DFT results

GAM predicts that BaLaNiSbO<sub>6</sub> (Cm) (remark: doubtful: it includes the strain energy of another functional's geometry) has a ΔE<sub>f</sub> of -1.82 eV/atom.